| Crystal | Space group | Functional | Mean free path of electrons at 300 K [nm] |
|---|---|---|---|
| BaYAu2Si2 | P-3m1 | phonons alone in PBEsol, at 300 K | 3.0 |